According to r²SCAN, Pt<sub>2</sub>As (C2/m, #12) has a formation energy from the elements of -0.2 eV atom⁻¹.
At the r²SCAN+rVV10 level, Tl<sub>2</sub>AgAsCl<sub>6</sub> (I4/m, #87) shows a formation energy from the elements of -1.0 eV atom⁻¹.